Computed values

the overall ALD reaction MoO<sub>2</sub>I<sub>2</sub>(g) + 3 CH<sub>3</sub>CH(CH<sub>3</sub>)OH(g) → Mo(s) + 3 CH<sub>3</sub>C(CH<sub>3</sub>)O(g) + 2 H<sub>2</sub>O(g) + 2 HI(g) was studied in ωB97M(2) with measured sublimation enthalpies (remark: the same calculation in ωB97M-V missed its lab check), where its reaction enthalpy ΔH at T = 298 K equals 1.82 eV. Within ωB97M(2) with measured sublimation enthalpies, the reaction Ru(CH2CHCHCH2)(PhEt)(g) + 2 N2H4(g) → Ru(s) + PhEt(g) + 4 HCN(g) + 5 H2(g) (PhEt: ethylbenzene) (remark: the same calculation in ωB97M-V missed its lab check) is found to have a reaction enthalpy ΔH at T = 298 K of 2.28 eV. Within ωB97M(2) with measured sublimation enthalpies, the reaction RhH(CO)4(g) → Rh(s) + 4 CO(g) + 1/2 H2(g) (remark: the same calculation in ωB97M-V missed its lab check) is found to have a reaction enthalpy ΔH at T = 298 K of 1.37 eV.